Within rVV10, a 2D sheet of AuI (gold monoiodide) in P4₂/ncm (2 layers) is found to have a mean electron mass of 0.73 electron masses.